DFT results

Task: estimate the GGA-PBE result for PbSnSTe (11$\bar{2}$0) [R3m, #160] (8.8 Å slab).
Answer: γ$_{surf}$ 0.2 J/m^2

Q: What does r2SCAN meta-GGA give for fcc Ti (110) (14.3 Å slab)?
A: The γ$_{surf}$ is 2.0 J/m^2.
In the lab, Ti (phase not stated) shows a mean surface energy of 1.7 J/m² (high temperature, printed temperature unit doubtful).

Q: What does GGA-PBEsol give for the (010) surface of TiGeSi [Fdd2] (6.5 Å film)?
A: The γ$_{surf}$ is 2.0 J/m^2.

Q: What does SevenNet-l3i5 (machine-learned potential) give for WGeSi (110) [I4mm, #107] (4.6 Å slab)?
A: The γ$_{surf}$ is 1.1 J/m^2.